DFT results

According to r2SCAN, a Zn atom (bonded to 4 O; 2.57 Å from the defect) at interstitial H (charge -1; as a hydroxyl; nearest metals Zn at 2.4 Å, Zn at 2.4 Å, Zn at 2.5 Å, Zn at 2.6 Å and Zn at 2.6 Å) in amorphous InZnO_x (In/Zn = 1/5) (remark: such values missed their lab check; a learned potential made the glass; it may ionize in a larger cell; metals trap two of the electrons, and in HSE06 such forms are almost never as stable as charge +1; includes a lasting rearrangement of the glass) has a QCC C_Q for Zn-67 of 20.4 MHz and an asymmetry η_Q of the quadrupole coupling tensor of 0.31.

According to HSE06 on r2SCAN geometries, a Zn atom (bonded to 4 O; 3.80 Å from the defect) at an O vacancy (charge 0; the missing O was bonded to 1 Ga and 3 Zn; nearest metals Zn at 1.6 Å, Zn at 1.7 Å, Ga at 1.8 Å, Zn at 2.3 Å and Zn at 3.5 Å) in amorphous GaZnO_x (Ga/Zn = 1/2) (remark: such values missed their lab check; a learned potential made the glass) has a QCC C_Q for Zn-67 of -22.4 MHz.